Calculated properties

ferroelectric NbLiO3, gap: HSE06, wavelength: 1550, pitch: 697, height: 775 by r2SCAN with the gap of HSE06, with independent particles → n (film, λ = 1550 nm) 2.17, film extinction coefficient at 1550 nm 0.00